DFT results

amorphous InGaO_x (In/Ga = 2/1), In atom (bonded to 6 O; 3.86 Å from the defect) at an O vacancy holding one H (charge -1; as H on metal; the missing O was bonded to 1 In and 2 Ga; nearest metals Ga at 1.8 Å, Ga at 2.0 Å, In at 2.4 Å, Ga at 2.8 Å and In at 3.1 Å) by LAK on r²SCAN geometries (remark: such values missed their lab check, which had only other elements; a learned potential made the glass; it may ionize in a larger cell; metals trap two of the electrons, and in HSE06 such forms are almost never as stable as charge +1) -> quadrupole coupling C_Q of ¹¹⁵In 166 MHz